Task: estimate the transition-state theory on HSE06-D3(BJ)//r2SCAN+rVV10 result for MoO2Cl2 adsorbed on a full inhibitor layer of bis(dimethylamino)dimethylsilane (bound by SiMe2(NMe2)2 + H* → SiC4H12N* + C2H7N; 1.8 per nm²) on amorphous Al2O3 with 7.2 OH per nm² (1.11 nm² cell) (remark: not checked against measurements; one patch of a glass that a learned potential made; the slab has a lower form; with estimated vibrations).
Answer: Arrhenius activation energy of molecular desorption at 400 °C 1.64 eV, log10(k_des/s⁻¹) for molecular desorption at 250 °C 1.9, log10(k_des/s⁻¹) for molecular desorption at 400 °C 5.5 and log10(k_des/s⁻¹) for molecular desorption at 550 °C 7.7

Q: What does transition-state theory on optB88-vdW//r2SCAN+rVV10 give for ethanol adsorbed on a-Si3N4 with an areal density of 4.3 per nm² for NH2 and 4.3 per nm² for NH (slab cell with a surface area of 1.16 nm²) (remark: not checked against measurements; one patch of a glass that a learned potential made; the slab has a lower form)?
A: The Arrhenius activation energy of molecular desorption at 250 °C is 0.80 eV, the log10(k_des/s⁻¹) for molecular desorption at 150 °C is 7.1, the log10(k_des/s⁻¹) for molecular desorption at 250 °C is 8.9, the log10(k_des/s⁻¹) for molecular desorption at 350 °C is 10.1 and the log10(k_des/s⁻¹) for molecular desorption at 450 °C is 11.0.

Task: estimate the transition-state theory on r2SCAN+rVV10 result for bis(ethylbenzene)molybdenum adsorbed on amorphous Ta2O5 with 4.7×10¹⁴ OH/cm² (slab cell with a surface area of 1.27 nm²) (remark: not checked against measurements; crowded by its periodic images; one patch of a glass that a learned potential made; the slab has a lower form).
Answer: Arrhenius activation energy of molecular desorption at 250 °C 1.28 eV, base-10 logarithm of the Arrhenius A factor for non-dissociative desorption in s⁻¹ at 250 °C 18.5, log10(k_des/s⁻¹) for molecular desorption at 150 °C 3.2, log10(k_des/s⁻¹) for molecular desorption at 250 °C 6.1, log10(k_des/s⁻¹) for molecular desorption at 350 °C 8.1 and log10(k_des/s⁻¹) for molecular desorption at 450 °C 9.5

Task: estimate the transition-state theory on rev-vdW-DF2//r2SCAN+rVV10 result for GaCl3 adsorbed on amorphous SiO2 with 4.1 OH per nm² (1.45 nm² cell) (remark: not checked against measurements; one patch of a glass that a learned potential made; the slab has a lower form).
Answer: Arrhenius activation energy of molecular desorption at 250 °C 1.05 eV, log10(k_des/s⁻¹) for molecular desorption at 150 °C 4.4, log10(k_des/s⁻¹) for molecular desorption at 250 °C 6.8, log10(k_des/s⁻¹) for molecular desorption at 350 °C 8.4 and log10(k_des/s⁻¹) for molecular desorption at 450 °C 9.6

Task: estimate the transition-state theory on optB88-vdW//r2SCAN+rVV10 result for H2O adsorbed on a full inhibitor layer of hexafluoroacetylacetone (enol) (bound by Hhfac → C5HO2F6* + ½ H2; 2.7 per nm²) on clean copper (111) surface (slab cell with a surface area of 1.48 nm²) (remark: r2SCAN+rVV10 missed its lab check on layers' densities and losses; includes a rearrangement of the surface).
Answer: Arrhenius activation energy of molecular desorption at 250 °C 0.43 eV, log10(k_des/s⁻¹) for molecular desorption at 150 °C 12.0 and log10(k_des/s⁻¹) for molecular desorption at 250 °C 13.0

Q: What does transition-state theory on r2SCAN+rVV10 give for tetrakis(dimethylamido)hafnium adsorbed on a full inhibitor layer of trimethoxy(phenyl)silane (bound by SiPh(OMe)3 + H* → SiC8H11O2* + CH4O; 2.5 per nm²), less one molecule per cell, on amorphous HfO2 with 6.7×10¹⁴ OH/cm² (slab cell with a surface area of 1.19 nm²) (remark: not checked against measurements; one patch of a glass that a learned potential made; the reference layer relaxed to a lower form; with estimated vibrations)?
A: The Arrhenius activation energy of molecular desorption at 250 °C is 0.86 eV, the base-10 logarithm of the Arrhenius A factor for non-dissociative desorption in s⁻¹ at 250 °C is 19.1, the log10(k_des/s⁻¹) for molecular desorption at 150 °C is 8.8, the log10(k_des/s⁻¹) for molecular desorption at 250 °C is 10.8 and the log10(k_des/s⁻¹) for molecular desorption at 350 °C is 12.1.

Q: What does transition-state theory on optB88-vdW//r2SCAN+rVV10 give for bis(ethylcyclopentadienyl)ruthenium adsorbed on a full inhibitor layer of methanethiol (bound by MeSH → CH3S* + ½ H2; 6.3 per nm²), less one molecule per cell, on bare Ru(0001) (1.57 nm² cell) (remark: not checked against measurements; with estimated vibrations)?
A: The Arrhenius activation energy of molecular desorption at 250 °C is 0.82 eV, the log10(k_des/s⁻¹) for molecular desorption at 150 °C is 8.5, the log10(k_des/s⁻¹) for molecular desorption at 250 °C is 10.4 and the log10(k_des/s⁻¹) for molecular desorption at 350 °C is 11.6.

Q: What does transition-state theory on optB88-vdW//r2SCAN+rVV10 give for trimethoxy(phenyl)silane adsorbed on clean (100)-oriented TiN surface (slab cell with a surface area of 1.16 nm²) (remark: not checked against measurements; crowded by its periodic images)?
A: The Arrhenius activation energy of molecular desorption at 250 °C is 2.20 eV, the log10(k_des/s⁻¹) for molecular desorption at 150 °C is -3.4, the log10(k_des/s⁻¹) for molecular desorption at 250 °C is 1.6, the log10(k_des/s⁻¹) for molecular desorption at 350 °C is 5.0 and the log10(k_des/s⁻¹) for molecular desorption at 450 °C is 7.4.

Task: estimate the transition-state theory on r2SCAN+rVV10 result for acetic acid adsorbed on clean molybdenum (110) surface (slab cell with a surface area of 1.12 nm²) (remark: the adsorbed molecule has a nearly broken bond).
Answer: Arrhenius activation energy of molecular desorption at 250 °C 1.91 eV, base-10 logarithm of the Arrhenius A factor for non-dissociative desorption in s⁻¹ at 250 °C 18.7, log10(k_des/s⁻¹) for molecular desorption at 150 °C -4.0, log10(k_des/s⁻¹) for molecular desorption at 250 °C 0.3, log10(k_des/s⁻¹) for molecular desorption at 350 °C 3.3 and log10(k_des/s⁻¹) for molecular desorption at 450 °C 5.4

Q: What does transition-state theory on optB88-vdW//r2SCAN+rVV10 give for trimethylaluminium adsorbed on a full inhibitor layer of acetic acid (bound by AcOH → C2H3O2* + ½ H2; 7.4 per nm²) on clean tungsten (110) surface (slab cell with a surface area of 1.48 nm²) (remark: not checked against measurements; with estimated vibrations)?
A: The Arrhenius activation energy of molecular desorption at 250 °C is 1.25 eV, the log10(k_des/s⁻¹) for molecular desorption at 150 °C is 4.3, the log10(k_des/s⁻¹) for molecular desorption at 250 °C is 7.2 and the log10(k_des/s⁻¹) for molecular desorption at 350 °C is 9.1.

Task: estimate the transition-state theory on r2SCAN+rVV10 result for HfCl4 adsorbed on a full inhibitor layer of butanal (bound by butanal + H* → C4H9O*; 3.0 per nm²) on monoclinic ZrO2(-111), hydroxylated (4.5 bridging OH per nm²) (slab cell with a surface area of 1.33 nm²) (remark: not checked against measurements; with estimated vibrations).
Answer: Arrhenius activation energy of molecular desorption at 250 °C 1.58 eV, base-10 logarithm of the Arrhenius A factor for non-dissociative desorption in s⁻¹ at 250 °C 18.3, log10(k_des/s⁻¹) for molecular desorption at 150 °C -0.5, log10(k_des/s⁻¹) for molecular desorption at 250 °C 3.1 and log10(k_des/s⁻¹) for molecular desorption at 350 °C 5.5